Calculated properties

Calculations on the (001) surface of CaGa2Sn in Pnma (11.3 Å film) with r2SCAN yield a mean distance to the nearest neighbour of 2.768 Å, a distance between the film's outermost nuclei of 10.40 Å and a shortest distance between two atoms of 2.498 Å.

Calculations on Mg₅IrPd₄(1 0 1) in P4/mmm (9.3 Å thick) with r2SCAN yield a mean distance to the nearest neighbour of 2.649 Å, a distance between the film's outermost nuclei of 8.521 Å and a shortest distance between two atoms of 2.592 Å.